PBEsol run on Ba4Sc2TaSnO12 in I4/mmm finished: electronic DOS in a window of about ±0.4 eV centered on the Fermi energy = 0.521 states/eV per atom, GH = 85.84 GPa, Young's modulus (Voigt–Reuss–Hill average) = 215.5 GPa, highest zone-center phonon frequency of the computed cell = 785.8 cm-1, alloy formation enthalpy from the P4/mmm parent compounds Ba2ScSnO6 and Ba2ScTaO6 = -17.34 meV atom⁻¹, polycrystalline Poisson's ratio ν (Hill average) = 0.255
r2SCAN+D3(BJ)-ATM run on trigonal Ta2W9Mo(10-10) surface in No. 164, 7.8 Å thick finished: specific surface energy = 4.0 J m⁻²